Simulation summary

Se at the Sb position (Se$_{\mathrm{Sb}}$) (site 6 of 6) in InAl$_{5}$Sb$_{6}$ (Pm) (1 in every 12 substituted) was studied in r2SCAN+rVV10 (remark: doubtful: it includes the strain energy of another functional's geometry), where its substitution energy equals 0.16 eV.
Within DFT-PBEsol, Cu at the Ti position (Cu$_{\mathrm{Ti}}$) in rhombohedral BaTiO$_{3}$ (1 in every 9 substituted) is found to have a substitution energy of 10.05 eV.
Within r2SCAN+rVV10, W at the Mo position (W$_{\mathrm{Mo}}$) in tetragonal BaMoO$_{4}$ (1 in every 4 substituted) (remark: doubtful: it includes the strain energy of another functional's geometry) is found to have a substitution energy of -0.27 eV.
Within DFT-r2SCAN, Cu substituting for Fe in KFeAs (P4/nmm) (1 in 8) (remark: doubtful: it includes the strain energy of another functional's geometry) is found to have a substitution energy of -0.56 eV.
Au substituting for Pt (next to 9 Cu and 3 Pt) in PtCu (Pmc21) (1 in 12) was studied in DFT-HSE06, where its substitution energy equals 0.18 eV.
Mn at the Cr position (Mn$_{\mathrm{Cr}}$) (6-fold site) in Cr$_{3}$AgO$_{8}$ (P$\bar{1}$) (1 in every 9 substituted) was studied in DFT-HSE06, where its substitution energy equals 1.33 eV.
Si at the Al position (Si$_{\mathrm{Al}}$) in Ag$_{4}$Zn$_{2}$Al (Cmmm) (1 in every 4 substituted) was studied in r2SCAN+SOC (remark: doubtful), where its substitution energy equals 0.70 eV.
Co substituting for Pd (next to 2 Al, 7 Pd and 4 Sc) in Sc2Pd5Al (Pbam) (1 in 20) was studied in DFT-PBEsol, where its substitution energy equals 0.94 eV.
Within BLYP, Sb at the Sn position (Sb$_{\mathrm{Sn}}$) in Pd$_{6}$SnBi$_{2}$ (Cm) (1 in every 4 substituted) (remark: doubtful: it includes the strain energy of another functional's geometry) is found to have a substitution energy of 0.41 eV.
Sb substituting for Hf in SrHfO3 (R-3c) (1 in 6) was studied in DFT-r2SCAN, where its substitution energy equals 8.22 eV.
Se substituting for As (site 3 of 4) in In3Ga3P2As4 (P1) (1 in 8) was studied in DFT (LDA) (remark: doubtful: it includes the strain energy of another functional's geometry), where its substitution energy equals -0.12 eV.
Within BEEF-vdW, Zn at the Si position (Zn$_{\mathrm{Si}}$) in Fe$_{3}$Al$_{2}$Si (P$\bar{3}$m1) (1 in every 9 substituted) (remark: doubtful: it includes the strain energy of another functional's geometry) is found to have a substitution energy of 1.96 eV.